First-principles data

BEEF-vdW run on (101)-oriented Ga₄Ti₂Sc surface [I4/mmm], 16.6 Å film finished: DOS within ~0.2 eV of EF = 0.925 states/eV per atom
HSE12 run on Mg2Cd3SeTe4 [R3m] finished: theoretical minimum vertical band gap = 1.739 eV